First-principles data

Compound & Space group & System & Functional & Result \\
\hline
Ag$_8$Zn$_4$MnSc$_3$F$_{28}$ & Pm, no. 6 & - & r²SCAN & crystallographic density D$_x$ 5.06 g/cm3; energy above the lowest-energy combination of other phases 15 meV per atom; cohesion energy 4.11 eV per atom \\
CoNiGa$_2$ & P4/mmm, no. 123 & (110) slab & r²SCAN & γ$_{surf}$ 1.40 J/m² \\